DFT results

Calculations on a neutral Mo-on-Zr antisite in C15 ZrMo2 [Fd-3m] (24-atom cell) with LAK yield a mean density of states in a window of roughly ±0.4 eV centred on EF of 0.583 states/eV per atom.

Calculations on substitutional hafnium on the calcium site in hexagonal Laves phase CaMg₂ (1 out of 12) with PW91 yield a mean density of states in a window of roughly ±0.4 eV centred on EF of 0.707 states/eV per atom.